DFT results

## a free-standing (001) film of 2 cation layers cut from antipolar orthorhombic (Pbca) Hf0.5Zr0.5O2, indexed on a 10.0 × 5.2 × 5.1 Å cell, Hf and Zr in alternate planes, bare
r2SCAN+rVV10 results
remark: not checked against measurements; the film left that phase as it relaxed, and what it became depends on the search; the k-mesh can miss a band edge
ionisation energy (face with the higher vacuum level): 7.78 eV
ionisation energy (face with the lower vacuum level): 7.13 eV
electron affinity (face with the higher vacuum level): 3.54 eV
electron affinity (face with the lower vacuum level): 2.89 eV
computed band gap (counting any surface states): 4.2 eV

## a free-standing (101) film of 12 cation layers cut from polar orthorhombic (Pca21) HfO2, polar axis c, with 1 × (F⁻ added on the positive face and O replaced by F on the negative face) per 36 Å² cell
r2SCAN+rVV10 results
remark: not checked against measurements; the k-mesh can miss a band edge
ionisation energy (polarization's positive face): 6.95 eV
ionisation energy (polarization's negative face): 7.35 eV
electron affinity (polarization's positive face): 2.70 eV
electron affinity (polarization's negative face): 3.10 eV
computed band gap (counting any surface states): 4.2 eV

## a free-standing (001) film of 6 cation layers cut from polar orthorhombic (Pca21) ZrO2, polar axis c, 1×2 cell, with 2 × (OH⁻ added on the positive face and H⁺ added on the negative face), doped with 1 Ti for Zr per 53 Å² cell, dopants in the outermost cation layer at the polarization's positive face
one-shot HSE06 on r2SCAN+rVV10 orbitals and geometries results
remark: not checked against measurements; sensitive to the arrangement of H; the k-mesh can miss a band edge
ionisation energy (polarization's positive face): 7.49 eV
ionisation energy (polarization's negative face): 6.66 eV
electron affinity (polarization's positive face): 2.30 eV
electron affinity (polarization's negative face): 1.47 eV
computed band gap (counting any surface states): 5.2 eV

## free-standing rs-MgO(100) (bulk space group Fm-3m, thickness of 7 cation layers), p(3×3) cell, clean slab
r2SCAN+rVV10 results
remark: not checked against measurements; the k-mesh can miss a band edge
ionisation energy (mean of both faces): 5.47 eV
electron affinity (mean of both faces): 1.21 eV
computed band gap (counting any surface states): 4.2 eV

## a free-standing (110) film of 7 cation layers cut from polar orthorhombic (Pca21) ZrO2, polar axis c, bare
one-shot HSE06 on r2SCAN+rVV10 orbitals and geometries results
remark: not checked against measurements; the k-mesh can miss a band edge
ionisation energy (face with the higher vacuum level): 6.30 eV
ionisation energy (face with the lower vacuum level): 6.16 eV
electron affinity (face with the higher vacuum level): 1.54 eV
electron affinity (face with the lower vacuum level): 1.39 eV
computed band gap (counting any surface states): 4.8 eV

## free-standing wurtzite (P6_3mc) ZnO(10-10) slab with 6 cation layers, (2×1) surface cell of 34 Å², 1 NH<sub>3</sub> adsorbed per side
r2SCAN+rVV10 results
remark: the same calculation in HSE06 missed its lab check; sensitive to the arrangement of H; the k-mesh can miss a band edge
ionisation energy (from the bulk band edge, face with the higher vacuum level): 4.08 eV
ionisation energy (from the bulk band edge, face with the lower vacuum level): 4.06 eV

## β-Ga<sub>2</sub>O<sub>3</sub> film (C2/m phase, (-201) orientation, free-standing, 6 cation layers), indexed on a 12.2 × 3.0 × 5.8 Å cell, 2×1 cell, with 1 × (3 O replaced by 2 N) on each face per 45 Å² cell
one-shot HSE06 on r2SCAN+rVV10 orbitals and geometries results
remark: not checked against measurements; the k-mesh can miss a band edge
ionisation energy (mean of both faces): 7.56 eV
electron affinity (mean of both faces): 4.25 eV
computed band gap (counting any surface states): 3.3 eV

## free-standing wurtzite (P6_3mc) AlN(10-10) slab with 6 cation layers, (2×1) surface cell of 31 Å², 4 H<sub>2</sub>O adsorbed per side
one-shot HSE06 on r2SCAN+rVV10 orbitals and geometries results
remark: this method missed its lab check; sensitive to the arrangement of H; the k-mesh can miss a band edge
ionisation energy (from the bulk band edge, mean of both faces): 7.60 eV